First-principles data

Na2NiCl5 (I4mm) | DFT (LDA) (remark: doubtful: it relaxed to a cell whose proportions differ from the given one's by over 8%) | cell volume per atom: 21.4 Å^3/atom
Ti4FeRh (P4/mmm) | DFT (LDA) (remark: doubtful: it includes the strain energy of another functional's geometry) | E_f: -0.46 eV per atom